First-principles data

B4PAs2Sb [R3m] / MVS / hole mass (harmonic mean over directions): 0.268 m_e
2H-MoSSe [P63mc], sheet, 3 layers / rev-vdW-DF2 (remark: doubtful: the gap is so narrow that the bands may be inverted) / hole mass (harmonic mean over directions): 1.302 m_e
CdHgZn8Se6Te4 [C2] / GGA-PBEsol / hole mass (harmonic mean over directions): 0.162 m_e / energy of mixing from CdZn4Se3Te2 and HgZn4Se3Te2 in the Imm2 structure: -0.130 meV/atom
Cs5AuAs2 [R-3m] / GGA-PBEsol / hole mass (harmonic mean over directions): 0.626 m_e / shear modulus (Hill average): 6.70 GPa / Young's modulus (Hill average): 17.76 GPa / elastic constant C11: 30.08 GPa / elastic constant C12: 14.93 GPa / elastic constant C13: 5.73 GPa